First-principles data

formula & space group & system & method & remark & result \\
\hline
Ba2AgHg4Sb3 & P-4m2 & - & BEEF-vdW & - & calculated band gap 0.00 eV \\
Co3Pt2 & P-3m1 & -0.75% biaxial strain in the (0001) plane & DFT (PBEsol) & doubtful & magnetic moment 1.08 μB per atom \\